Q: What does LDA + Kubo-Greenwood on PBEsol geometries give for H atoms dispersed at random in the lattice interstices of Co [P63/mmc, No. 194] (c = 3.1/100 per lattice site, FM starting guess, static ions, averaged over current directions) (remark: not checked against measurements; the extrapolation to zero broadening is over 20% unsure; may be somewhat high, as the method gives the perfect crystal a resistivity too; functionals differ widely on it)?
A: The spin-up residual resistivity (spin parallel to the initial moments) is 5.9 micro-ohm cm and the residual electrical resistivity of the down-spin subband alone (initial moments taken as spin up) is 6.8 micro-ohm cm.